[r²SCAN+rVV10] Nb_6 on NH-terminated TiN(111), NH filling every site of the next N layer, most stable structure that is 3D or stands on the surface (remark: an idealized termination): shortest Nb-Nb distance within the cluster = 2.40 Å, shortest distance to a surface N atom = 2.07 Å, net Bader charge on the cluster = 2.57 e, net Hirshfeld spin moment on the cluster = 0.0 μB, adhesion energy against the free cluster frozen in this shape (positive if bound) = 8.82 eV